crystal	space group	functional	transverse wave speed c_T in a polycrystalline solid [km/s]	Debye temperature from elastic constants [K]
monoclinic Mg8Rh3Au	C2/m	PET-MAD-S 1.6 (machine-learned potential)	2.673	344.2
Ta3V5Mo4Os4	P-43m	SevenNet-l3i5 (machine-learned potential)	1.911	261.1
monoclinic ordered Ta0.25Nb0.75W2	Cm	PET-OMAD-S (machine-learned potential)	2.357	310.6
BeZnCuGaS4	I-4	PET-MAD-S 1.6+D3(BJ) (machine-learned potential)	3.179	407.9
monoclinic HfZr3Zn2In5	Pm	DFT-r2SCAN	2.627	316.3
monoclinic Sr6As2PAt3	C2/m	PET-MAD-S 1.6 (machine-learned potential)	1.653	163.5
rhombohedral Al5InPAs5	R3	PET-OMAD-S+D3(BJ) (machine-learned potential)	2.902	341.4
CdHg5S3Se3	Cm	Stillinger-Weber (force field)	1.755	196.5
tetragonal TaMoWAl	I4/mmm	HSEsol	2.319	309.3
orthorhombic CaLaNiCu	Amm2	DFT-PBEsol	1.884	223.5
monoclinic IrRhCo10Ni2	Pm	SevenNet-l3i5 (machine-learned potential)	2.722	401.4
monoclinic ordered Zr0.25Ti0.75MoGe	Pm	PET-OMat-S (machine-learned potential)	3.456	450.6
monoclinic Co3NiCu6	C2	SevenNet-0 (machine-learned potential)	2.203	329.3